DFT results

compound  space group  case  theory  remark  computed band gap [eV]
RuNi  R-3m  +2% biaxial strain in the (0001) plane  GGA-PBE  -  0.00
VNbO4  Pbcn  -  GGA-PBE  -  0.00
TiPd6Ge3Si3  P3m1  -  RPBE  not the ground state  0.00
TaVC₂  P6̄m2  +2% uniaxial deformation along [0001]  optB88-vdW  -  0.00